At the DFT (PBEsol) level, PdPt5 [C2/m] (-2.25% uniaxial strain along [010], other dimensions held) shows a near-Fermi-level density of states (DOS, window half-width ≈ 0.2 eV) of 1.695 states/eV per atom, a strain-induced change in total energy of 9.963 meV atom⁻¹ and a uniaxial stress (tension positive) of -10.29 GPa.
According to r2SCAN-L, Hf4O5 [I4/m] has a near-Fermi-level density of states (DOS, window half-width ≈ 0.2 eV) of 0.313 states/eV per atom.
At the HSE12s level, WMo5 [P-3m1] (remark: doubtful: the k-mesh, or the interpolation on it, may be too coarse) shows a near-Fermi-level density of states (DOS, window half-width ≈ 0.2 eV) of 0.350 states/eV per atom.
According to rev-vdW-DF2, PtAs2O2 [R-3m] (remark: doubtful) has a near-Fermi-level density of states (DOS, window half-width ≈ 0.2 eV) of 0.364 states/eV per atom.